Calculated properties

[r²SCAN+rVV10] Cs2AgBaCl5 [Cmc21]: average electron effective mass = 0.49 m_e
[r²SCAN+U] SrBi3Fe3TiO12 [R3, #146]: average electron effective mass = 14.00 m_e
[DFT-r2SCAN] LiZrCoGe [F-43m, #216]: average electron effective mass = 2.10 m_e
[r²SCAN+U] TlFe(SO4)2 [R-3]: average electron effective mass = 14.00 m_e
[r²SCAN+rVV10] C4H3NO3 [P21/c, #14]: average electron effective mass = 3.40 m_e
[DFT-r2SCAN] NaPb [I41/acd, #142]: average electron effective mass = 0.26 m_e
[DFT-r2SCAN] Y2MgSe4 [I-42d]: average electron effective mass = 0.88 m_e
[r²SCAN+rVV10] LiBa2GeH [P21/m]: average electron effective mass = 0.62 m_e
[r²SCAN+rVV10] PaOCl [C2/m, #12]: average electron effective mass = 3.30 m_e
[DFT-r2SCAN] La2ScGaO6 [P21/c]: average electron effective mass = 4.80 m_e
[r²SCAN+U] ZnFeVO4 [C2/m, #12]: average electron effective mass = 2.10 m_e
[DFT-r2SCAN] KBeScF6 [P21/m]: average electron effective mass = 8.80 m_e
[DFT-r2SCAN] Sr3O(CO4) [I4/mcm, #140]: average electron effective mass = 2.30 m_e
[DFT-r2SCAN] Ag6Zn3F14 [P3, #143]: average electron effective mass = 14.00 m_e
[r²SCAN+rVV10] Cs3Tm2BiTe6 [C2/m]: average electron effective mass = 0.61 m_e
[r²SCAN+U] Ac2NiNpO8 [P-1, #2]: average electron effective mass = 24.00 m_e
[r²SCAN+rVV10] C3H10CdCl3N [Pnma, #62]: average electron effective mass = 0.86 m_e
[DFT-r2SCAN] RbBe4P3 [P4/mmm, #123]: average electron effective mass = 0.40 m_e
[r²SCAN+U] Rb2MnTeO6 [P-31c, #163]: average electron effective mass = 12.00 m_e
[r²SCAN+rVV10] Y2SiI2 [R-3m, #166]: average electron effective mass = 0.35 m_e
[r²SCAN+U] Zn2Cr3O8 [P-1, #2]: average electron effective mass = 3.70 m_e
[r²SCAN+rVV10] C14H11N3O2 [P-1, #2]: average electron effective mass = 11.00 m_e
[DFT-r2SCAN] PtCrPaO6 [P-31c, #163]: average electron effective mass = 2.20 m_e
[DFT-r2SCAN] CuZn2Ta2O8 [C2/c, #15]: average electron effective mass = 3.40 m_e